First-principles data

Crystal, Space group, Functional, Result
Pb6O4(BO3)(NO3), Pmmn, r2SCAN+SOC, SOC-induced valence-band spin splitting 0.00 meV; VB spin-splitting coefficient α 0.00 eV Å; conduction-band spin splitting Δc 0.00 meV; conduction band spin splitting parameter αc 0.00 eV Å
C5H4N4O, #15, r2SCAN+SOC, SOC-induced valence-band spin splitting 0.00 meV; VB spin-splitting coefficient α 0.00 eV Å; conduction-band spin splitting Δc 0.00 meV; conduction band spin splitting parameter αc 0.00 eV Å
C28H40NiO2P2, #2, r2SCAN+SOC, SOC-induced valence-band spin splitting 0.00 meV; VB spin-splitting coefficient α 0.00 eV Å; conduction-band spin splitting Δc 0.00 meV; conduction band spin splitting parameter αc 0.00 eV Å
Bi4V2O11, #14, r2SCAN+SOC, SOC-induced valence-band spin splitting 0.00 meV; VB spin-splitting coefficient α 0.00 eV Å; conduction-band spin splitting Δc 0.00 meV; conduction band spin splitting parameter αc 0.00 eV Å
cesium dichloroiodide, #166, r2SCAN+SOC, SOC-induced valence-band spin splitting 0.00 meV; VB spin-splitting coefficient α 0.00 eV Å; conduction-band spin splitting Δc 0.00 meV; conduction band spin splitting parameter αc 0.00 eV Å
LuTiO3Br, #12, r2SCAN+SOC, SOC-induced valence-band spin splitting 0.00 meV; VB spin-splitting coefficient α 0.00 eV Å; conduction-band spin splitting Δc 0.00 meV; conduction band spin splitting parameter αc 0.00 eV Å
Li4SnSe4, #62, r2SCAN+SOC, SOC-induced valence-band spin splitting 0.00 meV; VB spin-splitting coefficient α 0.00 eV Å; conduction-band spin splitting Δc 0.00 meV; conduction band spin splitting parameter αc 0.00 eV Å
Rb2MgPo2, #72, r2SCAN+SOC, SOC-induced valence-band spin splitting 0.00 meV; VB spin-splitting coefficient α 0.00 eV Å; conduction-band spin splitting Δc 0.00 meV; conduction band spin splitting parameter αc 0.00 eV Å
Cs2AtBr7, I4/mmm, r2SCAN+SOC, SOC-induced valence-band spin splitting 0.00 meV; VB spin-splitting coefficient α 0.00 eV Å; conduction-band spin splitting Δc 0.00 meV; conduction band spin splitting parameter αc 0.00 eV Å
(HCl)2(Cl2), #8, r2SCAN+SOC, SOC-induced valence-band spin splitting 0.00 meV; conduction-band spin splitting Δc 0.00 meV
BaAg2F8, #97, r2SCAN+SOC, SOC-induced valence-band spin splitting 0.00 meV; conduction-band spin splitting Δc 0.00 meV
CaCd2Cl6, #146, r2SCAN+SOC, SOC-induced valence-band spin splitting 21 meV; conduction-band spin splitting Δc 0.00 meV
CsLaCdTe3, #63, r2SCAN+SOC, SOC-induced valence-band spin splitting 0.00 meV; VB spin-splitting coefficient α 0.00 eV Å; conduction-band spin splitting Δc 0.00 meV; conduction band spin splitting parameter αc 0.00 eV Å
Cs4BrCl3, #65, r2SCAN+SOC, SOC-induced valence-band spin splitting 0.00 meV; VB spin-splitting coefficient α 0.00 eV Å; conduction-band spin splitting Δc 0.00 meV; conduction band spin splitting parameter αc 0.00 eV Å
Li6MgH8, Fm-3m, r2SCAN+SOC, SOC-induced valence-band spin splitting 0.00 meV; VB spin-splitting coefficient α 0.00 eV Å; split-off gap in the conduction band 0.002 eV; conduction-band spin splitting Δc 0.00 meV; conduction band spin splitting parameter αc 0.00 eV Å
Fr2Pb2Ge2O7, #164, r2SCAN+SOC, SOC-induced valence-band spin splitting 0.00 meV; VB spin-splitting coefficient α 0.00 eV Å; conduction-band spin splitting Δc 0.00 meV; conduction band spin splitting parameter αc 0.00 eV Å
Tl4CdV5O15Cl, #75, r2SCAN+SOC, SOC-induced valence-band spin splitting 3 meV; conduction-band spin splitting Δc 0.00 meV
C16H36Ag2N8O8, #2, r2SCAN+SOC, SOC-induced valence-band spin splitting 0.00 meV; VB spin-splitting coefficient α 0.00 eV Å; conduction-band spin splitting Δc 0.00 meV; conduction band spin splitting parameter αc 0.00 eV Å
C5H7Br3N2, #14, r2SCAN+SOC, SOC-induced valence-band spin splitting 0.00 meV; VB spin-splitting coefficient α 0.00 eV Å; conduction-band spin splitting Δc 0.00 meV; conduction band spin splitting parameter αc 0.00 eV Å
Rb2MgSnSe4, #121, r2SCAN+SOC, SOC-induced valence-band spin splitting 0.00 meV; conduction-band spin splitting Δc 0.00 meV
Rb2SnS3, #12, r2SCAN+SOC, SOC-induced valence-band spin splitting 0.00 meV; VB spin-splitting coefficient α 0.00 eV Å; conduction-band spin splitting Δc 0.00 meV; conduction band spin splitting parameter αc 0.00 eV Å
C16H10HgN4O2, #2, r2SCAN+SOC, SOC-induced valence-band spin splitting 0.00 meV; VB spin-splitting coefficient α 0.00 eV Å; conduction-band spin splitting Δc 0.00 meV; conduction band spin splitting parameter αc 0.00 eV Å
CsY5S8, #12, r2SCAN+SOC, SOC-induced valence-band spin splitting 0.00 meV; VB spin-splitting coefficient α 0.00 eV Å; conduction-band spin splitting Δc 0.00 meV; conduction band spin splitting parameter αc 0.00 eV Å
Cs2NaRhCl6, #225, r2SCAN+SOC, SOC-induced valence-band spin splitting 0.00 meV; VB spin-splitting coefficient α 0.00 eV Å; conduction-band spin splitting Δc 0.00 meV; conduction band spin splitting parameter αc 0.00 eV Å